Formula, Space group, System, Functional, Result
Ni8Sn2Sb, Immm, -, r²SCAN+rVV10, density of electronic states g(E) within roughly 0.4 eV on either side of the Fermi level 0.750 states/eV per atom
AgPd4Sn, -, "(100)-oriented film, film thickness ~8 Å, plane indexed on the ordered lattice", TM, density of electronic states g(E) within roughly 0.2 eV on either side of the Fermi level 0.484 states/eV per atom